Simulation summary

formula & symmetry & system & theory & remark & result \\
\hline
Ba$_3$Sn$_2$ & P4$_3$2$_1$2, #96 & - & DFT (r2SCAN) & - & average volume per atom 40.2 Å^3/atom \\
Na$_3$CuO$_2$ & Ibam, #72 & - & hybrid DFT (HSE06) & - & calculated E$_g$^dir 2.70 eV \\
A-site-ordered spinel CuInCr$_4$S$_8$ & - & - & hybrid DFT (HSE06) & - & calculated electronic band gap 1.84 eV \\
ordered Ta$_{0.4}$Nb$_{0.6}$ & I4/mmm, #139 & (107) facet & DFT (r2SCAN) & - & workfunction 4.30 eV \\
Ga$_2$GeS & I-42d, #122 & Br$_{\mathrm{S}}$ & a hydrogen-like model (on r²SCAN's band mass) & a hydrogen-like estimate & donor ionisation energy E$_C$ − E$_D$ calculated with HSE06 0.01 eV; HSE06 ionization energy of the deepest defect level, measured from the nearer band edge 0.01 eV \\
ordered In$_{0.5}$Al$_{0.5}$Te & I4/mcm, #140 & - & r²SCAN+rVV10 & - & total magnetic moment per atom 0.00 μB/atom \\
MgP$_2$ & Pna2$_1$, #33 & Hf$_{\mathrm{P}}$ & the study of a defect (r²SCAN, against HSE06's band edges) & - & defect formation energy E$_f$ (E$_F$ at midgap, most favorable chemical potentials) 4.35 eV; defect formation energy at mid-gap on the lowest-energy site under the most favorable growth conditions 4.35 eV \\
Sc$_4$RhIn$_3$ & Im-3m, #229 & - & DFT (r2SCAN) & - & average volume per atom 20.7 Å^3/atom \\
BaHfSe$_3$ & P-1, #2 & - & r²SCAN+rVV10 & - & bulk elastic modulus 39 GPa \\
CuMgInTe$_3$ & I-42d, #122 & - & the study of doping limits (r²SCAN, against HSE06's band edges) & - & p-type Fermi-level pinning energy above the valence-band maximum 0.35 eV; upper limit of the Fermi level under n-type doping, measured down from the CBM 0.37 eV; larger of the doping-limit offsets E$_C$ − E$_{lim}$(n) and E$_{lim}$(p) − E$_V$ 0.37 eV \\
Na2TiP2 & Ibam & (010) surface, against: CdTe & band alignment (HSE06, as a correction to r²SCAN+rVV10) & - & ΔE$_c$ relative to CdTe (HSE06, most stable surface) 1.32 eV; hole barrier height Φ$_h$ from CdTe (HSE06, most stable facet) -2.00 eV; HSE06 min(CBO, VBO) vs. CdTe -2.00 eV \\
BiPd6Tm & No. 123 & (111) surface plane & DFT (r2SCAN) & - & workfunction 4.21 eV \\
6H-BaRuO3 & P63/mmc & neutral O vacancy & DFT (r2SCAN) & - & total magnetic moment change ΔM upon vacancy formation 0.00 μ_B \\
Cu$_{16}$In$_7$VO$_{32}$ & C2, #5 & - & DFT (r2SCAN) & - & bulk elastic modulus 163 GPa \\
LiSr$_2$Cu$_2$O$_2$Se$_2$ & I4/mmm, #139 & neutral Vac$_{\mathrm{Se}}$, Se-rich regime & r²SCAN+rVV10 & - & defect formation enthalpy ΔH$_f$ 2.09 eV \\
Mn$_5$Pd$_{10}$In$_4$Sb & R-3m, #166 & (01-12) facet & DFT (r2SCAN) & - & surface energy per unit area 1.34 J/m^2 \\